formula & method & remark & molar reaction enthalpy Δ$_r$H at T = 298 K [kJ mol⁻¹] \\
\hline
reaction of W(NH$_2$)Cl$_5$ with NH$_3$ to form W(NH$_2$)$_2$Cl$_4$ and HCl in the gas phase & PW6B95-D3(BJ)//ωB97X-D3(BJ) & the same calculation in ωB97M-V missed its lab check on transition metals' reaction enthalpies & -0.9 \\
reaction of Si(OCH$_3$)$_4$ with HBr to form SiBr(OCH$_3$)$_3$ and CH$_3$OH in the gas phase & CCSD(T)//ωB97X-D3(BJ) & - & 18.6 \\